DFT results

Compound; Case; Theory; Remark; Atoms-in-molecules (AIM) charge on O in the ground state [e]; QTAIM charge of O in the presence of the core hole, including the hole's charge [e]
bare monoclinic HfO2(001); "surface O atom (bonded to 2 Hf, and to Si of the adsorbate; 0.1 Å below the adsorbate-free surface's top heavy atom) beside intact adsorbed trisilylamine, coverage 0.95 per nm²"; r²SCAN on r²SCAN+rVV10 geometries; "the surface is metastable, as it has a lower form; at best metastable, as a reacted form is lower; a bond of the surface opens"; -1.49; -0.88